Simulation summary

r2SCAN+rVV10 gives the 4H polytype of CaTiO3 (under stress-free conditions) (remark: not checked against measurements; the 4H hexagonal cell's phonons weren't tested) an energy relative to the perovskite phase of 497.8 meV per formula unit.
r2SCAN+rVV10 predicts that PbZrO3 with the ilmenite structure (under stress-free conditions) (remark: not checked against measurements; the ilmenite-type cell's phonons weren't tested) has an energy relative to the perovskite phase of 314.1 meV per formula unit.
r2SCAN+rVV10 gives the defect pyrochlore phase of SrGeO3 (under stress-free conditions) (remark: not checked against measurements; the defect-pyrochlore cell's phonons weren't tested) an energy relative to the perovskite phase of 1568.9 meV per formula unit.
LDA predicts that the defect pyrochlore phase of RbTaO3 (under stress-free conditions) (remark: not checked against measurements; the defect-pyrochlore cell's phonons weren't tested) has an energy relative to the perovskite phase of 77.0 meV per formula unit.
PBEsol predicts that ilmenite-type TbScO3 (stress-free) (remark: not checked against measurements; the ilmenite-type cell's phonons weren't tested) has an energy relative to the perovskite phase of 291.6 meV per formula unit.
LDA predicts that ilmenite-type NaTaO3 (stress-free) (remark: not checked against measurements; the ilmenite-type cell's phonons weren't tested) has an energy relative to the perovskite phase of 204.7 meV per formula unit.
HSE06 on r2SCAN+rVV10 geometries predicts that CaHfO3 with the ilmenite structure (under stress-free conditions) (remark: not checked against measurements; the ilmenite-type cell's phonons weren't tested) has an energy relative to the perovskite phase of 96.7 meV per formula unit.
PBEsol gives 4H hexagonal BaZrO3 (stress-free) (remark: not checked against measurements; the 4H hexagonal cell's phonons weren't tested) an energy relative to the perovskite phase of 611.0 meV per formula unit.
PBEsol predicts that ilmenite-type NdAlO3 (stress-free) (remark: not checked against measurements; the ilmenite-type cell's phonons weren't tested) has an energy relative to the perovskite phase of 1347.5 meV per formula unit.
PBEsol gives the 4H polytype of CaGeO3 (under stress-free conditions) (remark: not checked against measurements; the 4H hexagonal cell's phonons weren't tested) an energy relative to the perovskite phase of 243.2 meV per formula unit.
LDA gives AgNbO3 with the ilmenite structure (under stress-free conditions) (remark: not checked against measurements; the ilmenite-type cell's phonons weren't tested) an energy relative to the perovskite phase of 15.2 meV per formula unit.
PBEsol gives 4H hexagonal PbTiO3 (stress-free) (remark: not checked against measurements; functionals give different forms of the perovskite cell; functionals give different forms of the 4H hexagonal cell; the 4H hexagonal cell's phonons weren't tested) an energy relative to the perovskite phase of 261.1 meV per formula unit.
LDA predicts that BaCeO3 with the ilmenite structure (under stress-free conditions) (remark: not checked against measurements; the ilmenite-type cell's phonons weren't tested) has an energy relative to the perovskite phase of 339.1 meV per formula unit.
HSE06 on r2SCAN+rVV10 geometries gives ilmenite-type LaYO3 (stress-free) (remark: not checked against measurements; the ilmenite-type cell's phonons weren't tested) an energy relative to the perovskite phase of 167.4 meV per formula unit.
HSE06 on r2SCAN+rVV10 geometries gives the 4H polytype of SmAlO3 (under stress-free conditions) (remark: not checked against measurements; the 4H hexagonal cell's phonons weren't tested) an energy relative to the perovskite phase of 494.6 meV per formula unit.
LDA gives ilmenite-type PbHfO3 (stress-free) (remark: not checked against measurements; the ilmenite-type cell's phonons weren't tested) an energy relative to the perovskite phase of 319.4 meV per formula unit.
HSE06 on r2SCAN+rVV10 geometries predicts that the defect pyrochlore phase of BiAlO3 (under stress-free conditions) (remark: not checked against measurements; the defect-pyrochlore cell's phonons weren't tested) has an energy relative to the perovskite phase of 335.1 meV per formula unit.
HSE06 on r2SCAN+rVV10 geometries predicts that CdHfO3 with the ilmenite structure (under stress-free conditions) (remark: not checked against measurements; the ilmenite-type cell's phonons weren't tested) has an energy relative to the perovskite phase of 5.0 meV per formula unit.
r2SCAN+rVV10 gives YScO3 with the ilmenite structure (under stress-free conditions) (remark: not checked against measurements; the ilmenite-type cell's phonons weren't tested) an energy relative to the perovskite phase of 271.7 meV per formula unit.
PBEsol gives SrZrO3 with the ilmenite structure (under stress-free conditions) (remark: not checked against measurements; the ilmenite-type cell's phonons weren't tested) an energy relative to the perovskite phase of 303.0 meV per formula unit.
r2SCAN+rVV10 gives 4H hexagonal GdAlO3 (stress-free) (remark: not checked against measurements; the 4H hexagonal cell's phonons weren't tested) an energy relative to the perovskite phase of 574.8 meV per formula unit.
HSE06 on r2SCAN+rVV10 geometries gives ilmenite-type AgTaO3 (stress-free) (remark: not checked against measurements; the ilmenite-type cell's phonons weren't tested) an energy relative to the perovskite phase of 4.4 meV per formula unit.
r2SCAN+rVV10 gives YAlO3 with the ilmenite structure (under stress-free conditions) (remark: not checked against measurements; the ilmenite-type cell's phonons weren't tested) an energy relative to the perovskite phase of 1008.9 meV per formula unit.
r2SCAN+rVV10 predicts that PrScO3 with the ilmenite structure (under stress-free conditions) (remark: not checked against measurements; the ilmenite-type cell's phonons weren't tested) has an energy relative to the perovskite phase of 728.7 meV per formula unit.
r2SCAN+rVV10 gives the 4H polytype of SmScO3 (under stress-free conditions) (remark: not checked against measurements; the 4H hexagonal cell's phonons weren't tested) an energy relative to the perovskite phase of 638.4 meV per formula unit.
PBEsol gives 4H hexagonal SrCeO3 (stress-free) (remark: not checked against measurements; the 4H hexagonal cell is probably only metastable; the 4H hexagonal cell's phonons weren't tested) an energy relative to the perovskite phase of 482.4 meV per formula unit.
HSE06 on r2SCAN+rVV10 geometries gives the 4H polytype of PrAlO3 (under stress-free conditions) (remark: not checked against measurements; the 4H hexagonal cell's phonons weren't tested) an energy relative to the perovskite phase of 445.9 meV per formula unit.
HSE06 on r2SCAN+rVV10 geometries predicts that NdLuO3 with the ilmenite structure (under stress-free conditions) (remark: not checked against measurements; the ilmenite-type cell's phonons weren't tested) has an energy relative to the perovskite phase of 199.2 meV per formula unit.
LDA predicts that the 4H polytype of SrHfO3 (under stress-free conditions) (remark: not checked against measurements; the 4H hexagonal cell's phonons weren't tested) has an energy relative to the perovskite phase of 705.4 meV per formula unit.
PBEsol predicts that the 4H polytype of LaGaO3 (under stress-free conditions) (remark: not checked against measurements; the 4H hexagonal cell's phonons weren't tested) has an energy relative to the perovskite phase of 406.1 meV per formula unit.
PBEsol gives the 4H polytype of GdScO3 (under stress-free conditions) (remark: not checked against measurements; the 4H hexagonal cell's phonons weren't tested) an energy relative to the perovskite phase of 510.8 meV per formula unit.
r2SCAN+rVV10 predicts that NdScO3 with the ilmenite structure (under stress-free conditions) (remark: not checked against measurements; the ilmenite-type cell's phonons weren't tested) has an energy relative to the perovskite phase of 661.4 meV per formula unit.